orthorhombic YScRhPd (Imm2) by DFT-r2SCAN => bulk modulus 118 GPa
trigonal Ca₃YAl₈ (P3m1) by DFT-r2SCAN => density of states within about 0.4 eV of the Fermi level 0.489 states/eV per atom
tetragonal La₂Rh₄Ge₃Si (P4̄m2), Au at the Rh position (site 1 of 3), site fraction 1/16 by DFT-HSE06 => density of states within about 0.4 eV of the Fermi level 0.478 states/eV per atom
β-Co2As2O7 (C2/m), (110) surface, 9.9 Å film by HISS (remark: doubtful: the cells may differ in a second way, such as a distortion that only some of them made, so their differences needn't come from the stated change) => ionization potential 8.84 eV
trigonal Al₅BN₃As₃ (P3m1), Te at the As position (site 3 of 3), site fraction 1/12 by r2SCAN+SOC => density of states within about 0.4 eV of the Fermi level 0.105 states/eV per atom
Zr4GaSnC2 (P-6m2) by DFT-PBEsol => bulk modulus 140 GPa
tetragonal MnAgAl₂ (P4/mmm), (110) face, film thickness 9.8 Å by WC => calculated band gap 0.00 eV
orthorhombic PuCo₂Si₂ (Fmmm), neutral Si vacancy, 30-atom supercell, elemental reference states by rVV10 (remark: doubtful: it includes the strain energy of another functional's geometry) => defect formation energy 3.37 eV
Ba3Cr2S6 (R-3c), N substituting for S, 1 in 24 by MACE-MPA-0 (machine-learned potential) (remark: not the ground state) => substitution energy 2.10 eV
tetragonal Zr₂Pd₉Cu (P4/mmm) by DFT-PBEsol => density of states within about 0.4 eV of the Fermi level 0.641 states/eV per atom
CdHg2SeO6 (P-1) by WC => calculated smallest direct gap 1.133 eV
TiSnSb (Fddd) by HSE12 => calculated band gap 0.00 eV
tetragonal MgRh₃In₂ (P4/mmm), Cd at the In position, site fraction 1/8 by MACE-MPA-0 (machine-learned potential) => substitution energy 0.65 eV
orthorhombic SrPd₄Si (Pmma), Y at the Sr position, site fraction 1/4 by DFT-HSE06 => density of states within about 0.4 eV of the Fermi level 0.250 states/eV per atom
monoclinic Cs₂TaF₂Br₄ (C2/m), neutral Ta self-interstitial, periodic cell with 36 atoms by DFT-r2SCAN => density of states within about 0.4 eV of the Fermi level 0.281 states/eV per atom
rhombohedral In₄Ga₃P₆As (R3m), Si at the P position (site 1 of 6), site fraction 1/18 by MS1 (remark: doubtful: it includes the strain energy of another functional's geometry) => substitution energy 1.54 eV